crystal & case & method & remark & E$_{ads}$ of the molecule (negative = bound) [eV] \\
\hline
TiN(100) (clean surface) & bis(cyclopentadienyl)ruthenium adsorbed on a full inhibitor layer of bis(dimethylamino)dimethylsilane (bound by SiMe2(NMe2)2 → SiC4H12N* + C2H6N*; 1.1 per nm²), 1.78 nm² cell & optB88-vdW//r2SCAN+rVV10 & not checked against measurements; its electronic state is in doubt & -0.73 \\
pristine W(110) & HfCl4 adsorbed on a full inhibitor layer of butanoic acid (bound by nPrCOOH → C4H7O* + O* + ½ H2; 4.0 per nm²), 1.48 nm² cell & optB88-vdW//r2SCAN+rVV10 & not checked against measurements & -1.14 \\